Computed values

We ran r2SCAN+rVV10 on InAlTe3 (Cc) and found that its electrons per atom (filled shells, In 5s) is 1.1, its band centre from the valence band top (filled shells, In 5s) is -6.08 eV, its electrons per atom (filled shells, In 5p) is 1.7, its electrons per atom (filled shells, Al 3p) is 1.8, its electrons per atom (filled shells, Te 5s) is 1.7 and its band centre from the valence band top (filled shells, Te 5s) is -10.97 eV.
When Cl6ErIn2Li (P21/c) is calculated with r2SCAN+rVV10, the electron effective mass is 0.68 electron masses.